Simulation summary

With DFT (r2SCAN), we obtain for a neutral Ar interstitial in Rh2CoAl4 (P4/mmm) (28-atom cell, from the pure elements) a formation energy E_f of 5.57 eV.
Calculations on Ba2Mg4InGa3 (P-4m2) with DFT (r2SCAN) yield a density of states within about 0.4 eV of the Fermi energy of 0.591 states/eV per atom.
With rVV10, we obtain for the neutral point defect V(Cl) (site 2 of 3) in SnCl2 (C2/m) (27-atom simulation cell) a net spin magnetic moment per cell of 1 μ_B and a largest atomic spin magnetic moment of 0.257 μ_B.
Calculations on Sc2In2GaN5 (100) (C2/m) (t_film = 18.4 Å) with DFT (r2SCAN) yield an average nearest-neighbor distance of 2.167 Å, an extent of the slab's atomic coordinates along the surface normal of 17.41 Å and a separation of the closest pair of atoms of 1.888 Å.